Calculated properties

Sc3Al2As3Se3 (space group #25) by DFT (r2SCAN) => average distance d_avg from Sc to the 4 nearest atoms 2.604 angstrom
Ca4MgZn3 (space group I4/mmm) by MS-B86bl => density of states within about 0.4 eV of the Fermi energy 0.728 states/eV per atom
Ta2W3, (001) film, about 8 Å thick ({100} on the underlying cubic axes) by DFT (PBEsol) => electron work function 4.22 eV
zirconium(IV) fluoride (ZrF4) (space group #14), (001) slab, film thickness 3.8 Å by DFT (r2SCAN) => ionization energy 10.73 eV
ZrTiF6 (space group #166), Sc dopant on a Zr site (ScZr), substituted fraction x = 1/4 by DFT (PBEsol) => density of states within about 0.4 eV of the Fermi energy 0.477 states/eV per atom, total magnetization of the cell 0.000 μ_B, highest spin magnetic moment among all atomic sites 1.131 μ_B
Zn6S5Se (space group #5), neutral Se-on-S antisite (SeS) (site 1 of 3), 36-atom simulation cell by DFT (LDA) => calculated max. energy gap near E_F 1.585 eV, calculated gap between the highest occupied and lowest unoccupied levels 1.585 eV
YHOSe (space group #11), (100) slab, film thickness 20.6 Å by DFT (r2SCAN) => electron affinity χ 2.84 eV
BaAg2In2 (space group #67), Zr dopant on a Ba site (ZrBa), substituted fraction x = 1/6 by hybrid DFT (HSE06) => density of states within about 0.4 eV of the Fermi energy 0.520 states/eV per atom
Co2NiCu3Al6 (space group #8) by hybrid DFT (HSE06) => density of states within about 0.4 eV of the Fermi energy 0.196 states/eV per atom, DOS spin polarization near E_F -12.14 %
Pb7GaSn (space group P312) by OFR2 => formation energy per atom 0.03 eV atom⁻¹
MgCu2GeSe4 (space group #121), (100) slab, film thickness 14.3 Å by BEEF-vdW (remark: doubtful: it includes the strain energy of another functional's geometry) => surface formation energy 0.73 J/m^2
Cs2TaI6 (space group Fm-3m), (111) surface, 19.7 Å film by PET-OMat-S (machine-learned potential) => surface formation energy 0.03 J/m^2
magnesium germanium diarsenide (MgGeAs2) (space group #122) by GW (G0W0 from HSE06) => calculated max. energy gap near E_F 1.634 eV, calculated gap between the highest occupied and lowest unoccupied levels 1.634 eV
AgCu2GaS4 (space group #31), (110) slab, film thickness 9.7 Å by hybrid DFT (HSE06) => calculated bandgap 0.00 eV
La3FeAl3Si2 (space group P-62m), (10-10) surface, 6.1 Å film by DFT (PBEsol) => calculated bandgap 0.00 eV
Ir3PtCu4 (space group #12) by TPSS => density of states within about 0.4 eV of the Fermi energy 1.099 states/eV per atom
MgZrCo4 (space group #216), In dopant on a Mg site (InMg), substituted fraction x = 1/4 by DFT (r2SCAN) => substitutional energy -0.18 eV
K2RbTlCd2Si2S8 (space group #16) by SevenNet-l3i5+D3(BJ) (machine-learned potential) => cell volume per atom 24.3 Å3/atom
Li2CaI4 (space group #12), (110) slab, film thickness 17.3 Å by DFT (PBEsol) => surface formation energy 0.19 J/m^2
Ca6Ag16N (space group #229) by MS0 => density of states within about 0.4 eV of the Fermi energy 0.346 states/eV per atom
cupric molybdate-III (space group #2), (001) slab, film thickness 17.4 Å by DFT (r2SCAN) (remark: not the ground state) => surface formation energy 0.42 J/m^2
BeTe (space group F-43m) by MACE-MPA-0 (machine-learned potential) => cell volume per atom 23.2 Å3/atom
CdHg2STe2 (space group #5), neutral Cd-on-S antisite (CdS), 24-atom cell, chemical potentials of the pure elements by DFT (PBEsol) => defect formation energy 1.37 eV
wurtzite-derived cadmium germanium nitride, (010) slab, film thickness 3.4 Å by HSEsol+SOC (remark: doubtful: it includes the strain energy of another functional's geometry) => surface formation energy 1.49 J/m^2